Calculated properties

With HSE06 hybrid DFT, we obtain for monoclinic Ca₂TiSnO₆ (No. 14) a ΔEf of -2.78 eV atom⁻¹.
With a search for hops corrected in HSE06 (with a learned potential, which alone relaxed some or all structures), we obtain for hexagonal Y₃InN₂ (No. 194) a HSE06 migration barrier of interstitial Cu along the lowest-energy path of 0.725 eV.
Calculations on orthorhombic CaCuIn₃ (No. 62) with r²SCAN+rVV10 yield a net magnetization of 0.00 Bohr magnetons per atom.
Calculations on the hexagonal Zr₆NiAl₂ (112̄0) surface (No. 189) with RPBE yield a RPBE ΔE_ads(*H) of -1.099 eV.
With r2SCAN meta-GGA, we obtain for pyrite platinum pernitride a net magnetization of 0.00 Bohr magnetons per atom.
With RPBE, we obtain for the (100) surface of Cu2SiTe2Se (Imm2) (remark: relaxed again to a volume 8% larger than its try's) a RPBE ΔE_ads(*H) of -0.27 eV, a ΔE_ads(OOH) at the RPBE level of 2.804 eV and a RPBE adsorption energy of H relative to that of OOH of -3.07 eV.
With r2SCAN meta-GGA, we obtain for trigonal MnSi₃₅C₃₆ (No. 156) a ΔEf of -0.25 eV atom⁻¹.
With r²SCAN+U+rVV10, we obtain for CuAs2O6 (C2/m) a largest site-resolved magnetic moment of 0.78 Bohr magnetons, a magnetisation μ0M of 0.00 T and an energy gain of the FM state over the most stable alternative spin configuration of -7 meV per magnetic atom.
With DFT-LDA, we obtain for YbB12 (Fm-3m) a ΔEf of -0.22 eV atom⁻¹.
Calculations on the monoclinic Sc₆GeSe₅ (131) surface (No. 12) with r2SCAN meta-GGA yield a surface energy γ of 0.60 J/m².
With r2SCAN meta-GGA, we obtain for the (110) surface of Mg3CdSe4 (P-43m) a surface energy γ of 0.50 J/m².
With r2SCAN meta-GGA, we obtain for the trigonal NiCuSb₂ (011̄1) surface (No. 164) (NSP calculation) a surface energy γ of 0.80 J/m².
Calculations on Nd5AlSe4 (I4/m) with r²SCAN+rVV10 (remark: 89% if the elements aren't told apart) yield a percentage of total facet area from the dominant form in the equilibrium morphology of 55 %.
With RPBE, we obtain for the cubic Ni₂GaO₄ (100) surface (No. 227) a RPBE ΔE_ads(*H) of -1.08 eV, a RPBE ΔE_ads(*Cl) of -1.05 eV and a RPBE adsorption energy of H relative to that of Cl of -0.03 eV.
Calculations on tetragonal PbCd₁₆Zn₁₅Se₃₂ (No. 119) with HSE06 hybrid DFT yield a computed VBM–CBM gap of 1.35 eV.
Calculations on an interstitial He atom (Heᵢ) in hexagonal Al₇C₃N₃ (No. 186) with r2SCAN meta-GGA yield a binding energy of a single interstitial He atom of -1.79 eV, a volume occupied by a single inserted He atom of 3.1 Å^3 and a net cell magnetic moment change ΔM for one added He atom of 0.00 Bohr magnetons.
With r²SCAN+rVV10, we obtain for the monoclinic AsS₂ (115̄) surface (No. 12) (remark: perhaps lowered by a distortion) a surface energy γ of 0.31 J/m².
With HSE06 hybrid DFT, we obtain for tetragonal Cu₄CdZnSn₂S₈ (No. 111) a net magnetization of 0.00 Bohr magnetons per atom.
With HSE06 hybrid DFT, we obtain for Ag2HgGeSe3S (Cm) a computed direct band gap of 0.83 eV and a computed Eg (with SOC) of 0.80 eV.
With r²SCAN+rVV10, we obtain for cubic NiSi₆₄ (No. 215) (NSP calculation) a ΔEf of 0.01 eV atom⁻¹.
Calculations on a neutral Ba vacancy (V_Ba) in orthorhombic Ba₃Pt₄As₄ (No. 71) with r2SCAN meta-GGA yield a ΔM_tot per vacancy of 0.00 Bohr magnetons.
Calculations on the (111) surface of Pd5Se (C2/m) with the study of adsorption in HSE06 (starting from r²SCAN's structures) yield a C adsorption energy (HSE06) of 1.622 eV.
With HSE06 hybrid DFT, we obtain for triclinic FeAl₂₄B₇N₃₂ (No. 1) a computed VBM–CBM gap of 2.60 eV.
Calculations on the tetragonal YRh₂Ge₂ (001) surface (No. 139) with r2SCAN meta-GGA yield a surface energy γ of 1.29 J/m².